Calculated properties

According to rVV10, Sb2OS2 [Cmc21] has an energy of formation of -0.68 eV/atom.
At the DFT-PBEsol level, SrZnIn2Sn [I4mm] shows an energy of formation of -0.34 eV/atom.
According to DFT (LDA), Ga1 K1 Te2 [I4/mcm] has an energy of formation of -0.70 eV/atom.
According to RPA@PBEsol, TiFe2Ga [Fm-3m] (remark: doubtful: it includes the strain energy of another functional's geometry) has an energy of formation of -0.34 eV/atom.
According to PET-OMAD-S+D3(BJ) (machine-learned potential), Al1 In1 N5 Sc2 Y1 [Cm] has an energy of formation of -1.47 eV/atom.
According to DFT (LDA), MgSnSi2Sb4 [I-4] (remark: doubtful: it relaxed to a cell whose proportions differ from the given one's by over 8%) has an energy of formation of 0.17 eV/atom.
According to r2SCAN+SOC, Cd1 S4 Te2 Zn5 [P3m1] (remark: doubtful: it includes the strain energy of another functional's geometry) has an energy of formation of -0.74 eV/atom.
At the DFT (LDA) level, Au1 Bi1 Ca1 [P63mc] (remark: doubtful: it includes the strain energy of another functional's geometry) shows an energy of formation of -0.77 eV/atom.
According to DFT-PBEsol, Al2 C1 O1 Sc6 [Fm-3m] has an energy of formation of -1.12 eV/atom.
At the GAM level, Ag1 Ir1 S2 [P-3m1] shows an energy of formation of 0.01 eV/atom.
At the DFT-PBEsol level, Ca2PtSe [P4/mmm] (remark: doubtful: two programs disagree under PBEsol) shows an energy of formation of -1.24 eV/atom.
At the r2SCAN+rVV10 level, Mo1 Se2 Te2 Zr1 [P3m1] shows an energy of formation of -0.74 eV/atom.
At the r2SCAN+rVV10 level, Br1 Cl3 Pb1 Sr1 [Pmm2] shows an energy of formation of -2.11 eV/atom.
At the PET-OMat-S (machine-learned potential) level, As4 Hf3 Rh4 Ti1 [P-43m] shows an energy of formation of -0.92 eV/atom.
At the DFT-r2SCAN level, Ba1 Sb1 Si1 [P-6m2] shows an energy of formation of -0.49 eV/atom.
According to vdW-DF3-opt1, As1 La2 Te1 [R-3m] has an energy of formation of -1.66 eV/atom.